Crystal	Case	Theory	Remark	Result
bare Nb(110)	reaction SiH2Cl2 → SiH2Cl* + Cl* (dissociative adsorption), 1.23 nm² cell	rev-vdW-DF2//r2SCAN+rVV10	not checked against measurements	reaction energy (from the separated reactants to the product, at the best site found) -3.51 eV
reaction (Cp)* → CHCHCHCHCH* on Si-terminated Mo5Si3(110)	-	rev-vdW-DF2	not checked against measurements	reaction energy (each species adsorbed separately) -0.35 eV
the reaction CH3OH* → CH2OH* + H* on Ru(10-15) precovered with 2.2 tmm per nm²	1.35 nm² cell, tmm: trimethylenemethane	rev-vdW-DF2	not checked against measurements; the layer rearranges into a lower form than its reference; the layer has a lower arrangement that the search missed; the search may have missed a lower arrangement of the layer	reaction energy (each species adsorbed separately) -0.28 eV
surface reaction Si2H6* → SiH3SiH2* + H* over Rh(111) at a Me-amd coverage of 2.5 per nm²	1.57 nm² cell, Me-amd: N,N'-dimethylacetamidinate	rev-vdW-DF2	not checked against measurements; it may split as it lands; an adsorbate has partly split	reaction energy (each species adsorbed separately) -4.29 eV
SiCl4* → SiCl3* + Cl* on Si-terminated tetragonal WSi2(112) with 4.8 Cl/nm² preadsorbed	1.24 nm² cell	RPBE//rev-vdW-DF2	not checked against measurements; the surface itself rearranges; the layer rearranges into a higher form than its reference, and a lower one may exist	reaction energy (each species adsorbed separately) 1.30 eV
AlN(10-10), with one NH2 on each top Al and one H on each top N	etch step *Al + *NH + HF(g) + HF(g) → *Al-F + *NH-H + HF(g) (HF splitting its H-F bond over Al and NH, with a second HF as the proton's relay), 0.93 nm² cell	RPBE//r2SCAN+rVV10	not checked against measurements; other bonds change too	reaction energy (from the separated reactants to the separated products) -0.12 eV; reaction energy (from the separated reactants to the adsorbed products, before desorption) -0.66 eV; desorption energy of the gaseous product 0.54 eV
H/Si0.5Ge0.5(100)-(2×1) at a coverage of one H on each dimer atom	etch step (*Si)SiH3 + *Ge-H → *Si-*Ge + SiH4(g) (SiH4 leaving, with a neighbour's H; once the site has reacted with 2 H2), at the Si that starts bonded to H at 1.48, H at 1.49, H at 1.49 and Si at 2.35 Å, whose 2.35 Å bond breaks, 1.22 nm² cell	RPBE//r2SCAN+rVV10	not checked against measurements; may include the relief of strain in an etched pit; one random arrangement of the alloy	reaction energy (to the adsorbed products, before desorption) 1.48 eV
H2O* → OH* + H* on Mo(321) precovered with 6.3 I/nm²	1.11 nm² cell	RPBE//rev-vdW-DF2	not checked against measurements	reaction energy (each species adsorbed separately) -0.99 eV
TiSi2(131) surface step SiClI(ad) → SiI(ad) + Cl(ad) (Strukturbericht C54, Si/Ti-terminated, cell edges a < b < c)	-	optB88-vdW//rev-vdW-DF2	not checked against measurements	reaction energy (each species adsorbed separately) -0.58 eV
formation of CHC* and H* from adsorbed C2H2 on (010)-oriented ScSi with Sc/Si surface termination (Miller indices for c < a < b)	-	rev-vdW-DF2	not checked against measurements	reaction energy (each species adsorbed separately) 0.19 eV
the reaction AlH(CH3)2* → Al(CH3)2* + H* on Al/Co-terminated CoAl(110) precovered with 6.6 CH3 per nm²	0.91 nm² cell	r2SCAN+rVV10//rev-vdW-DF2	this method puts whole depositions too far uphill; the layer rearranges into a higher form than its reference, and a lower one may exist; an adsorbed state may be short-lived; the slab's lower magnetic state isn't used	reaction energy (each species adsorbed separately) 0.12 eV
the reaction CHNH2* → NH2* + CH* on Al/Cu-terminated θ-CuAl2(101)	-	optB88-vdW//rev-vdW-DF2	not checked against measurements	reaction energy (each species adsorbed separately) -0.69 eV
hydroxylated rutile SnO2(110) with 4.7 terminal OH and 4.7 bridging OH per nm²	reaction O-H* + Sn(OtBu)4 → O-Sn(OtBu)3* + tBuOH (first ligand exchange), 1.29 nm² cell	rev-vdW-DF2//r2SCAN+rVV10	not checked against measurements; sensitive to the slab's thickness	reaction energy (from the separated reactants to the separated products) -0.43 eV; reaction energy (from the separated reactants to the separated products, at the best site found) -0.85 eV; reaction energy (from the separated reactants to the adsorbed products, before desorption) -0.97 eV; desorption energy of the gaseous product 0.54 eV
the reaction CH3CH2CH2CH2* → CH3CH2CH2CH* + H* on Al/Ru-terminated RuAl(110)	-	r2SCAN+rVV10//rev-vdW-DF2	not checked against measurements; the slab's lower magnetic state isn't used	reaction energy (each species adsorbed separately) -0.38 eV
bond cleavage in AlH(CH3)2* yielding Al(CH3)2* and H* on the Al/Rh-terminated (110) facet of RhAl decorated with Rh adatoms at 15.8 nm⁻²	1.01 nm² cell	RPBE//rev-vdW-DF2	this method puts whole depositions too far uphill; a bond is so stretched that an adsorbate may be little more than its pieces; a pose with a barely broken bond is lower; an adsorbed state may be short-lived; it may split as it lands	reaction energy (each species adsorbed separately) 0.13 eV
splitting of chemisorbed CH3OH into adsorbed CH3O and a hydrogen adatom on Al-terminated NiAl(100)	-	optB88-vdW//rev-vdW-DF2	not checked against measurements	reaction energy (each species adsorbed separately) -1.62 eV
Ge(110) surface covered with adsorbed hydrogen	reaction Cl(g) + H* → HCl(g) (abstraction by a radical) at a surface Ge atom, 1.36 nm² cell	HSE06-D3(BJ)//r2SCAN+rVV10 with a ωB97M-V cluster correction	not checked against measurements	reaction energy (from the separated reactants to the separated products) -1.38 eV; reaction energy (from the separated reactants to the adsorbed products, before desorption) -1.55 eV; desorption energy of the gaseous product 0.17 eV
*NH3 + *F → *NH2 + *HF on the mixed Co/Si-terminated CoSi2(110) surface	-	optB88-vdW//rev-vdW-DF2	not checked against measurements	reaction energy (each species adsorbed separately) 1.03 eV
CHCHCCHCH(ads) → CHCHCCHC(ads) + H(ads) on the Ir(100) surface	-	rev-vdW-DF2	not checked against measurements	reaction energy (each species adsorbed separately) 0.44 eV
amorphous-phase InGaZnO4	reaction Ga-O + NH3 → Ga-NH2 + H-O of one molecule with one Ga-O bond, at one 1.84 Å bond picked as typical, with the attacked Ga bonded to 4 O, and the leaving O to 2 Ga and 1 Zn at angles of 111° and 113° to the bond	r2SCAN on r2SCAN+rVV10 geometries	the same calculation in r2SCAN+rVV10 missed its lab check on reaction energies; a learned potential made the glass; other bonds change too; the search is unsure in glasses with a metal; the attacked bond doesn't fully break	reaction energy (from the free gas and the empty glass, negative if favourable) 2.14 eV
amorphous-phase Y2O3	reaction Y-O + HCl → Y-Cl + H-O of one molecule with one Y-O bond, at one 2.16 Å bond picked as typical, with the attacked Y bonded to 5 O, and the leaving O to 4 Y at angles of 103°, 116° and 137° to the bond	rev-vdW-DF2 on r2SCAN+rVV10 geometries	the same calculation in r2SCAN+rVV10 missed its lab check on reaction energies; a learned potential made the glass; other bonds change too; the search is unsure in glasses with a metal; the molecule falls apart with no barrier; the attacked bond doesn't fully break; includes a lasting rearrangement of the glass	reaction energy (from the free gas and the empty glass, negative if favourable) -0.14 eV
β-Si3N4(0001) slab capped with 6.0 NH2/nm² and 6.0 NH/nm²	etch step (*N)2(*NH)Ti(NH2) + HF(g) → (*N)2(*NH)TiF + NH3(g) (HF replacing NH2; Ti in place of the reacting Si atom), 1.50 nm² cell	RPBE//r2SCAN+rVV10	not checked against measurements	reaction energy (from the separated reactants to the separated products) -1.47 eV; reaction energy (from the separated reactants to the adsorbed products, before desorption) -1.26 eV; desorption energy of the gaseous product -0.21 eV
Ta(NH2)I5* → Ta(NH)I5* + H* on the N-terminated ε-TaN(10-11) surface	-	RPBE//rev-vdW-DF2	this method puts whole depositions too far uphill; a pose with a barely broken bond is lower	reaction energy (each species adsorbed separately) -0.22 eV
*Hf(NH)F → *Hf(NH) + *F on the Hf/N-terminated HfN(100) facet	-	RPBE//rev-vdW-DF2	this method puts whole depositions too far uphill	reaction energy (each species adsorbed separately) 0.67 eV